Calculated properties

r2SCAN+rVV10 gives TiTe2(0001) [P-3m1] on Mg4Ta2O9(0001) [P-3c1] a shortest distance across of 3.05 Å and an interface dipole of -0.01 eV.
r2SCAN+rVV10 gives the ZnTe(100) [F-43m]/CdSnAs2(100) [I-42d] interface, coincidence cell 3 (remark: not checked against measurements) a valence offset (film less substrate) of -0.34 eV and a conduction offset (film less substrate) of 1.24 eV.
r2SCAN+rVV10 with HSE06 band edges gives the InSe(0001) [R3m]/ZnSe(111)A [F-43m] interface a valence offset (film less substrate) of -0.65 eV and a conduction offset (film less substrate) of -1.86 eV.
hybrid DFT (HSE06) gives Se_(Ge,Si) at the Ti5Si3(0001)/Si0.5Ge0.5(111) interface (1.88×10¹⁴ cm⁻²) (remark: another sort of site lies lower; a lone dopant may differ; an idealized interface; the same calculation in r2SCAN failed its lab check) a shift of the electron barrier (doped less clean) of -0.04 eV.
r2SCAN+rVV10 predicts that the CoSi(001)/Ga(010) interface has a work of separation of 2.44 J/m², a work of adhesion (at most twice the metal's surface energy) of 2.44 J/m² and a spacing of 1.87 Å.
r2SCAN+rVV10 with HSE06 band edges predicts that CdSe(110) [F-43m] contacted by Hf(10-11) [P6_3/mmc] (remark: this method failed a lab check: a barrier's change between two metals on one substrate) has an electron barrier of -0.42 eV and a hole barrier of 1.81 eV.
r2SCAN with HSE06 band edges gives HfGe2/CdTe(110) (remark: this method failed a lab check: a barrier's change between two contacts on one III–V crystal; this method failed a lab check: a barrier's change between two nitrides or other such compounds on Si or Ge) an electron barrier of 0.30 eV and a hole barrier of 0.95 eV.
r2SCAN+rVV10 predicts that YScO3(100) [Pnma] on Mo(110) [Im-3m] (remark: an idealized interface; this method failed its lab check) has an inverse interface capacitance with relaxed ions of -1.2 m²/F and an added equivalent oxide thickness with relaxed ions of -0.4 Å.
DFT (r2SCAN) gives a film of a-ZrO2 on single-layer WSe2 (remark: a learned potential made the glass; this method failed its lab check) an insulator density of 5.262 g/cm³ and an insulator's optical permittivity of 4.525.
r2SCAN with HSE06 band edges predicts that crystalline Rh3Zr/a-Al2O3, interfacial oxygen 2 nm⁻² (remark: a learned potential made the glass; doubtful) has a hole barrier of 3.918 eV.
r2SCAN+rVV10 predicts that CaZn2As2(10-11) [P-3m1] on SrP(10-10) [P-62m] has a work of separation of 1.12 J/m², a shortest distance across of 2.83 Å and an interface dipole of 0.91 eV.
DFT (r2SCAN) gives Co3Mg/a-ZrO2 (remark: a learned potential made the glass) a work function of the parted electrode of 3.495 eV and a unrelaxed work of separation of 2.445 J/m².
r2SCAN+rVV10 predicts that Pnma YScO3(110) on I41/amd SrCu2O2(100) has a work of separation of 1.57 J/m², a shortest distance across of 1.88 Å and an interface dipole of -0.60 eV.
DFT (r2SCAN) gives IrSn/AlN(0001) an interface energy of 2.18 J/m².
r2SCAN+rVV10 gives Rh(001) on HfSi2(101) (C49 structure) (remark: this method failed its lab check) a work of separation of 4.95 J/m², a work of adhesion (at most twice the metal's surface energy) of 4.95 J/m² and a contact angle of 53 degrees.
r2SCAN+rVV10 with HSE06 band edges gives the SrS2(112) [I4/mcm]/Ga2AsP(001) [P-4m2] [zincblende (100)] interface a valence offset (film less substrate) of -0.37 eV and a conduction offset (film less substrate) of 0.24 eV.
r2SCAN+rVV10 gives the ZnSnAs2(100) [I-42d]/GaSb(100) [F-43m] interface, coincidence cell 2 (remark: not checked against measurements) a valence offset (film less substrate) of -0.29 eV and a conduction offset (film less substrate) of -0.31 eV.
DFT (r2SCAN) predicts that TiCr2/InGaP2(001) has an interface energy of -0.20 J/m².
r2SCAN+rVV10 predicts that MgAg(110) [Pm-3m] on GaSe(0001) [P6_3/mmc] has a shortest distance across of 2.84 Å and an interface dipole of 0.31 eV.
r2SCAN+rVV10 with HSE06 band edges predicts that the MnO(100) [Fm-3m]/ZnSnSb2(100) [I-42d] interface has a valence offset (film less substrate) of -1.02 eV and a conduction offset (film less substrate) of 1.62 eV.
r2SCAN with HSE06 band edges gives RhGa/Si(111) (remark: this method failed its lab check) an electron barrier of 0.76 eV and a hole barrier of 0.36 eV.
r2SCAN+rVV10 gives a ZrSSe/HfSe2 van der Waals heterostructure a binding energy of 13.82 meV/Å², a spacing of 3.428 Å and an interface dipole of 0.031 eV.
r2SCAN+rVV10 predicts that the Mg-terminated KMgF3(001)/Cu(111) interface (remark: this method failed a lab check: a work of adhesion's change between two substrates) has a work of separation of 0.49 J/m², a work of adhesion (at most twice the metal's surface energy) of 0.49 J/m² and a contact angle of 137 degrees.
r2SCAN+rVV10 gives the layered boron nitride-type BN(0001)/Cu(001) interface (remark: this method failed its lab check) a work of separation of 0.46 J/m², a work of adhesion (at most twice the metal's surface energy) of 0.46 J/m² and a contact angle of 141 degrees. In experiments on Cu on BN (cubic), the work of adhesion is 0.127 J/m² (polycrystal, liquid metal, high pressure high temperature contact, from solidified droplets, wetting angle).
hybrid DFT (HSE06) gives substitutional W on the Ti site at the TiC(111)/4H-SiC(0001) interface (3.05×10¹⁴ cm⁻²) (remark: an idealized interface; the same calculation in r2SCAN failed its lab check on Si and Ge) a segregation energy (from the interior of TiC) of -0.26 eV and a shift of the electron barrier (doped less clean) of -0.07 eV.
r2SCAN+rVV10 predicts that AlTi4N3(0001) [P6_3/mmc] on NdRhO3(100) [Pnma] (remark: this method failed a lab check: work of separation) has a work of separation of 6.10 J/m².
r2SCAN+rVV10 gives MoSi2(001) [I4/mmm] on Ag2O(110) [Pn-3m] a shortest distance across of 1.62 Å and an interface dipole of 0.13 eV.
DFT (r2SCAN) predicts that NiSi on Si(001), with segregated Ba has an interface energy of 1.13 J/m².
DFT (r2SCAN) gives largely disordered La3Lu/a-ZrO2, interfacial oxygen 4.5 nm⁻² (remark: a learned potential made the glass; this method failed its lab check) an effective work function of 3.258 eV.
hybrid DFT (HSE06) predicts that Zr in place of Ni at the interface of NiGe(010) on Ge(001) (1.55×10¹⁴ per cm²) (remark: another sort of site lies lower; a coarse k-mesh; a lone dopant may differ; an idealized interface; the same calculation in r2SCAN failed its lab check) has a shift of the electron barrier (doped less clean) of 0.03 eV.
r2SCAN+rVV10 with HSE06 band edges predicts that SrCaSi(100) [Pnma] contacted by Zr2Si(001) [I4/mcm] (remark: this method failed a lab check: a barrier's change between two metals on one substrate) has an electron barrier of -0.15 eV and a hole barrier of 0.99 eV.
r2SCAN with HSE06 band edges gives TaRh3/6H-SiC(0001) (remark: this method failed its lab check) an electron barrier of 1.03 eV and a hole barrier of 1.88 eV.